crystal; symmetry; system; functional; remark; result
amorphous Ga2O3; -; "O atom (bonded to 3 Ga; 3.19 Å from the defect) at interstitial H (charge +1; as a hydroxyl; nearest metals Ga at 2.5 Å, Ga at 2.5 Å, Ga at 2.6 Å, Ga at 2.8 Å and Ga at 2.8 Å)"; HSE06 on r2SCAN geometries; "such values missed their lab check; a learned potential made the glass"; NQCC C_Q for ¹⁷O 4.30 MHz
NH2/H-terminated Si(100)-(2×1) (one of each per dimer, all NH2 on the same side of the dimer row); -; "Cl atom (bonded to Si; one of 6 alike) of intact adsorbed Si2Cl6, surface coverage 0.85 nm⁻²"; r2SCAN ΔSCF on r2SCAN+rVV10 geometries; not checked against measurements; "Cl 2p3/2 core-level shift (CLS) from the line of Cl bound to Si in gas-phase Si2Cl6 -2.95 eV; initial-state term of ΔEB(Cl 2p3/2) relative to Cl attached to Si in Si2Cl6 gas -1.52 eV; final-state contribution to the Cl 2p3/2 core-level shift relative to Cl bonded to Si in gas-phase Si2Cl6 -1.43 eV"
substitutional chlorine pair on neighboring S sites in opposite sublayers of substrate-free monolayer WS2 (2H phase); -; -; r2SCAN+rVV10; not checked against measurements; pair binding energy (positive means attraction) for neutral defects 0.35 eV
HfO2(001) (monoclinic, clean surface); -; "surface Hf atom (bonded to 6 O and H; 1.2 Å below the adsorbate-free surface's top heavy atom) beside intact adsorbed Si2H6, surface coverage 0.95 nm⁻²"; r2SCAN ΔSCF on r2SCAN+rVV10 geometries; "its lab check passed, but had no case like this; the surface is metastable, as it has a lower form; its calibration, in a metal, may not carry over; at best metastable, as a reacted form is lower; a bond of the surface opens; less sure for a transition metal in a compound"; EB(Hf 4f7/2) (adsorbate-free surface E_vac = 0, calibrated to one experimental line) 22.13 eV
zinc-blende BN; -; Ta_B defect, q = +2; HSE06 (partly with r2SCAN force constants) + T-matrix; "not checked against measurements; the defect's scattering is probably a little low; a charged defect's resonance can depend on the cell's size; from a small supercell, whose images affect the defect strongly"; lowest resonance frequency in phonon scattering from the phase shifts, including broad resonances 3.8 THz
oxidation of the Al–Sb bond in the AlSb cluster model AlCl2(H2O)-SbH2 by H2O2 in aqueous solution; -; 3 more waters included explicitly, 1 mol dm⁻³ etchant, oxidation proceeds stepwise; PBE0-D3(BJ)/SMD//B3LYP-D4; "this method missed its lab check; includes the metal's uptake of water; the metal may hold too few waters"; "G(reactant complex) − G(separated reactants) at 25 °C -6.0 kJ mol⁻¹; Gibbs free energy change at 25 °C from the separated reactants to transition state 1 (Al-O bond-forming step) 17.8 kJ mol⁻¹; intermediate free energy referenced to the free reactants (bond not yet broken, entering group other than water bonded to the metal, 25 °C) 10.2 kJ mol⁻¹; G(TS2) − G(separated reactants) at 25 °C (TS2: Sb–O formation, Al–Sb and O–O cleavage, H transfer) 29.5 kJ mol⁻¹; ΔG of the product complex vs. separated reactants (25 °C) -424.3 kJ mol⁻¹"
outward diffusion of H at the Al/Ru-terminated RuAl(110) surface; -; 1.3 H atoms/nm², from its most stable site 2.15 to 4.3 Å deep to that up to 2.15 Å deep; rev-vdW-DF2; not checked against measurements; "overall activation energy (no ZPE) 0.23 eV; shift in activation energy due to zero-point vibrations -0.06 eV; frequency factor at 300 °C 1.1e+13 s⁻¹"
product complex of the gas-phase reaction Al(CH3CH(CH3)O)(CH3)2 + SiCl(OSiH3)3 → Al(CH3CH(CH3)O)(CH3)Cl + Si(CH3)(OSiH3)3; -; "singlet; second reactant: a molecular model of a chloride; surface modeled: silica"; ωB97X-D3(BJ); -; "Al-C bond length (bond that breaks during the reaction) 4.19 Å; Mayer bond order for the aluminum–carbon bond that undergoes cleavage in the reaction 0.00; Si-Cl bond length (bond that breaks during the reaction) 3.77 Å; Mayer bond order for the silicon–chlorine bond that undergoes cleavage in the reaction 0.00; d(Al–Cl) for the bond formed by the reaction 2.14 Å; bond order (Mayer) of the Al–Cl bond formed on going from reactants to products 1.07"
interstitial O near the interface of Al2SiO5 on GaN(0001); -; 4.6 Å into the amorphous Al2SiO5 from interface 2, the N face, (000-1), of GaN against Al2SiO5, bonded to 2 Al + 1 O at charge 0, bonded to 2 Al at charge -2; TASK; "one site in one model; includes a wider rearrangement of the stack; the defect moves or rebonds away from this site; its depth differs with its charge; the same calculation in HSE06 missed its lab check"; effective correlation energy U_eff at charge state -1 -0.39 eV
aqueous etching of the B–O linkage of the cluster BF2-OSi(OH)3, modelling borosilicate glass, by HF in combination with H3PO4; -; 1 M pre-complexed etchant, +3 explicit H2O, associative route; r2SCAN-D4/SMD//B3LYP-D4; "this method missed its lab check; no saddle was found, so a constrained structure stands in for it"; free energy of the third transition state (B-O bond breaking) with respect to the isolated reactants at 25 °C 35.5 kJ mol⁻¹
cubic SrTiO3; Pm-3m; Mo on Sr's site; DD-RSH-CAM; "a less sure level; not converged with the cell's size; less sure for a partly filled d or f shell"; "trap level Et − Ev (+/0) 3.89 eV; trap depth Ec − Et (+/0) 0.38 eV"
monoclinic Ga1 In1 O4 Zn1; P2/m; Li_Zn-W_In pair, Ga and Zn ordered in rows, charge 0, spin 1, on the In site with 6 O at a mean 2.19 Å, about C1 symmetry, nucleus: Ga with 5 O at 1.84 to 2.17 Å, 3.59 Å from the atom with the most spin; HSE06; sensitive to the k-mesh; "nuclear quadrupole coupling constant (NQCC) of gallium-69 19.4 MHz; asymmetry parameter η 0.76; spin density integrated over the atom's Voronoi cell 0.002 electrons; local s-channel spin population (PAW-sphere projection) 0.001 electrons; site-projected net spin of p character (PAW sphere) 0.001 electrons"